Calculated properties

| formula | space group | case | theory | remark | result |
|---|---|---|---|---|---|
| PtMn3 | Pm-3m | - | PET-OMat-S (machine-learned potential) | not the ground state; without LO-TO splitting | top zone-centre optical mode 229 1/cm |
| La2Mn2O3Se2 | I4/mmm | ferromagnetic order | GGA-PBE | - | magnetic moment 1.1 μB per atom |